{"formula": "Hf3ZrO8", "sg": "P-4m2", "xc": "PBEsol", "remark": "doubtful", "static dielectric constant": 60}
{"formula": "petedunnite (CaZnSi2O6)", "xc": "LDA", "static dielectric constant": 9}
{"formula": "In2GaAl3N6 (indium gallium aluminum nitride)", "sg": "P3m1, trigonal", "case": "at 2.5 gigapascals", "xc": "PBE", "remark": "doubtful", "static dielectric constant": 11}
{"formula": "ZnGaAlSe4", "sg": "I-4", "case": "at 1 GPa", "xc": "PBEsol", "static dielectric constant": 10}
{"formula": "KZnLaH6 (potassium zinc lanthanum hydride)", "sg": "P3m1, trigonal", "case": "+4.5% shear, axes [0001] and [1-100]", "xc": "r²SCAN+D3(BJ)-ATM", "static dielectric constant": 31}
{"formula": "10H-SiC", "sg": "P3m1", "case": "+2.4% biaxial strain in the (0001) plane", "xc": "PBEsol", "static dielectric constant": 11, "observed": "unstrained SiC (6H, P63mc): static permittivity 9.6 (298 K)"}
{"formula": "TiSi5N8", "sg": "I-4, tetragonal", "xc": "LDA", "static dielectric constant": 11}
{"formula": "CdMgTe2 (cadmium magnesium telluride)", "sg": "P3m1, trigonal", "case": "(0001) biaxial strain, ε = +1.6%", "xc": "PBEsol", "remark": "doubtful", "static dielectric constant": 10}
{"formula": "γ-trisilicon tetranitride", "xc": "PBEsol", "static dielectric constant": 13, "observed": "Si3N4 (phase not stated): static permittivity 7 (298 K)"}
{"formula": "Zn3S2Se", "sg": "P3m1, trigonal", "xc": "PBEsol", "static dielectric constant": 9}
{"formula": "ScGaAlN3 (scandium gallium aluminum nitride)", "sg": "Imm2, orthorhombic", "xc": "PBE", "remark": "doubtful", "static dielectric constant": 79}
{"formula": "MgZnO2 (magnesium zinc oxide)", "sg": "P3m1, trigonal", "case": "(0001) biaxial strain, ε = -2%", "xc": "PBE", "static dielectric constant": 8}
{"formula": "calcite-type scandium orthoborate", "case": "at 1.5 gigapascals", "xc": "PBE", "static dielectric constant": 15}
{"formula": "Ba2ZrSnO6 (barium zirconium tin oxide)", "sg": "P4/mmm, tetragonal", "case": "(001) biaxial strain, ε = +1.2%", "xc": "PBEsol", "static dielectric constant": 39}
{"formula": "Sn2Ge3SiN8", "sg": "Cm, monoclinic", "xc": "PBEsol", "remark": "doubtful", "static dielectric constant": 17}
{"formula": "cubic gallium mononitride", "xc": "PBE", "static dielectric constant": 11, "observed": "static permittivity 9.3 (zincblende)"}